Computed values

Within rev-vdW-DF2//r2SCAN+rVV10, the reaction Si-H* + MoCl5 → Si-MoCl4* + HCl (ligand exchange on a hydrogen-ended surface) on silicon (100)-(2×1) surface, dimer dangling bonds each saturated by one H (1.18 nm² cell) (remark: not checked against measurements) is found to have an adsorption energy before reaction (negative if bound) of -0.71 eV, a reaction energy (from the separated reactants to the separated products) of -0.27 eV, a reaction energy (from the separated reactants to the adsorbed products, before desorption) of -0.42 eV and a desorption energy of the gaseous product of 0.15 eV.
The reaction O-H* + BCl3 → O-BCl2* + HCl (first ligand exchange) on amorphous SiO2 with 4.1 OH per nm² (1.45 nm² cell) was studied in rev-vdW-DF2//r2SCAN+rVV10 (remark: not checked against measurements; one patch of a glass that a learned potential made), where its adsorption energy before reaction (negative if bound) equals -0.71 eV, its reaction energy (from the separated reactants to the separated products) equals -0.42 eV, its reaction energy (from the separated reactants to the separated products, at the best site found) equals -0.63 eV, its reaction energy (from the separated reactants to the adsorbed products, before desorption) equals -0.74 eV and its desorption energy of the gaseous product equals 0.32 eV.
Within r2SCAN+rVV10, the reaction O-H* + AlMe2(OiPr) → O-AlMe(OiPr)* + CH4 (first ligand exchange) on hydroxylated monoclinic HfO2(-111), with 2.3 terminal OH and 2.3 bridging OH per nm² (1.31 nm² cell) (remark: not checked against measurements) is found to have an adsorption energy before reaction (negative if bound) of -3.38 eV, a reaction energy (from the separated reactants to the separated products) of -4.26 eV, a reaction energy (from the separated reactants to the separated products, at the best site found) of -4.32 eV, a reaction energy (from the separated reactants to the adsorbed products, before desorption) of -4.60 eV and a desorption energy of the gaseous product of 0.34 eV.
Within HSE06-D3(BJ)//r2SCAN+rVV10, the reaction GeCl4(g) → GeCl3* + Cl* (dissociative adsorption) at two bonded surface atoms (bare Ge and bare Ge) on otherwise H-covered Ge(110) (1.36 nm² cell) (remark: not checked against measurements) is found to have an adsorption energy before reaction (negative if bound) of -0.55 eV and a reaction energy (from the separated reactants to the product) of -2.47 eV.